r2SCAN meta-GGA gives LaCu2ScO2Se2 in P4mm a Cu quadrupolar coupling constant C_Q (absolute value) of 9.67 MHz, a highest nuclear quadrupole resonance frequency of copper of 5.19 MHz, an electric field gradient V_zz at Sc of 6.67 ×10²¹ V/m², an asymmetry parameter of the electric field gradient at Sc of 0.00, a Sc quadrupolar coupling constant C_Q (absolute value) of 35.5 MHz and a highest nuclear quadrupole resonance frequency of scandium of 7.60 MHz.
HSE06 hybrid DFT gives Na2V3O7 in P-3 a calculated band gap of 3.71 eV.
r2SCAN meta-GGA predicts that Gd3In5 in Cmcm has a per-atom electron population of the occupied In(5p) states of 2.1 and an In 5p-band center vs. E_F (occupied states) of -2.38 eV.
r2SCAN meta-GGA gives Sc₂Zr₂BiSb in I4mm a volume-specific absorption cross-section σ_abs/V of a small sphere in H₂O (400–700 nm) of 15 μm²/μm³ and a volume-specific absorption cross-section σ_abs/V of a small sphere in H₂O (700–1350 nm) of 7.1 μm²/μm³.
r2SCAN+rVV10 gives Cs₃K₃SrI₈ in R3̄m an electric field gradient V_zz at Cs of -4.70 ×10²¹ V/m², an asymmetry parameter of the electric field gradient at Cs of 0.06, a Cs quadrupolar coupling constant C_Q (absolute value) of 0.390 MHz, a highest nuclear quadrupole resonance frequency of cesium of 0.084 MHz, an electric field gradient V_zz at K of 0.45 ×10²¹ V/m² and an asymmetry parameter of the electric field gradient at K of 0.33.
r2SCAN+U+rVV10 predicts that C₄H₆Mn₂O₆ in P2₁/c has a second-order elastic constant C11 of 67.3 GPa, a second-order elastic constant C12 of 41.7 GPa, a second-order elastic constant C13 of 19.7 GPa, a second-order elastic constant C22 of 80.8 GPa, a second-order elastic constant C23 of 27.6 GPa and a second-order elastic constant C33 of 59.8 GPa.
r2SCAN+U predicts that YBiNi2O6 in R3 has an electric field gradient V_zz at Y of 7.06 ×10²¹ V/m², an asymmetry parameter of the electric field gradient at Y of 0.00, an electric field gradient V_zz at Bi of 7.01 ×10²¹ V/m², an asymmetry parameter of the electric field gradient at Bi of 0.00, a Bi quadrupolar coupling constant C_Q (absolute value) of 71.5 MHz and a highest nuclear quadrupole resonance frequency of bismuth of 11.9 MHz.
r2SCAN meta-GGA gives Hf₂MoO₄(PO₄)₂ in Pbcn a P–O nearest-neighbor distance of 1.52 angstrom, a Mo–O nearest-neighbor distance of 1.76 angstrom and a Hf–O nearest-neighbor distance of 2.01 angstrom.
r2SCAN meta-GGA gives Sr₆Pd₃Ag in P2₁/m a per-atom electron population of the occupied Pd(4d) states of 9.7, a Pd 4d-band center vs. E_F (occupied states) of -2.73 eV, a per-atom electron population of the occupied Ag(4d) states of 9.9 and an Ag 4d-band center vs. E_F (occupied states) of -5.00 eV.
r2SCAN meta-GGA predicts that iridium-193 Mössbauer spectra of SrIrZn in Imma has an Ir isomer shift relative to Ir metal of 0.35 mm/s.
r2SCAN+rVV10 gives C₉H₆BrNO in P2₁/c a ΔH_f of 0.01 eV/atom.
r2SCAN meta-GGA predicts that Sr₅Ca₆La in Immm has a Ca–La nearest-neighbor distance of 3.83 angstrom and a Sr–Ca nearest-neighbor distance of 3.90 angstrom.